optB88-vdW predicts that Ga2 S2 Se1 [Cm, No. 8] (remark: doubtful: it includes the strain energy of another functional's geometry) has a mixing enthalpy with respect to Cm Ga2S3 and Cm Ga2Se3 of 4.130 meV/atom.